DFT results

Q: What does rVV10 give for SiGe3S6Se2 in P1 (remark: doubtful: it relaxed to a cell whose proportions differ from the given one's by over 8%)?
A: The average electron effective mass is 0.76 m0.

Q: What does DFT-PBEsol give for NaCd2GaSeS3 in Cm?
A: The average electron effective mass is 0.16 m0.

Q: What does DFT-PBEsol give for AlGaMgSeSTe2 in P1 (remark: doubtful: two programs disagree under PBEsol)?
A: The average electron effective mass is 0.22 m0.

Q: What does WC give for TiSiO4 in P2/c?
A: The average electron effective mass is 1.52 m0.

Task: estimate the hybrid DFT (HSE06) result for Y3LaSe8 in Cm.
Answer: average electron effective mass 0.40 m0

Task: estimate the DFT (r2SCAN) result for Lu2S2Te in P-3m1.
Answer: average electron effective mass 0.40 m0

Q: What does HISS give for AlGaIn2P3Sb in Cm?
A: The average electron effective mass is 0.18 m0.

Task: estimate the hybrid DFT (HSE06) result for Zn2SrBa3P2Sb2 in Pm.
Answer: average electron effective mass 0.54 m0